Simulation summary

With r2SCAN meta-GGA, we obtain for Mn_Ru substitution at the Σ3 (111)[1-10] STGB in CsCl-type RuAl (3.24 solute atoms per nm²) a shortest Mn–Ru interatomic distance of 2.32 angstrom, a shortest Mn–Al interatomic distance of 2.56 angstrom, a net atomic charge of the Mn solute from Bader analysis of 0.00 e, an increase in normal expansion over the pure, solute-free grain boundary of -0.01 angstrom and a magnetic moment of the Mn solute of 3.14 μ_B.
Calculations on Mn solute at the (10-13)[1-210] STGB in hcp Ru (substituting for Ru, 1.5 solute atoms per nm²) with r2SCAN meta-GGA yield a shortest Mn–Ru interatomic distance of 2.49 angstrom, a net atomic charge of the Mn solute from Bader analysis of 0.70 e, an increase in normal expansion over the pure, solute-free grain boundary of -0.01 angstrom and a magnetic moment of the Mn solute of 3.22 μ_B.